[DFT-PBEsol] AlTaZr₄ (space group Amm2): cell volume per atom = 20 Å3/atom
[DFT-HSE06] RhRuCaAs₂ (space group I4̄m2): cell volume per atom = 18 Å3/atom
[r2SCAN+rVV10] Hg₂Br₃I (space group Cm), external pressure of 0.5 GPa: cell volume per atom = 32 Å3/atom
[PET-MAD-S 1.6 (machine-learned potential)] AlIn₅N₆ (space group P3m1): cell volume per atom = 15 Å3/atom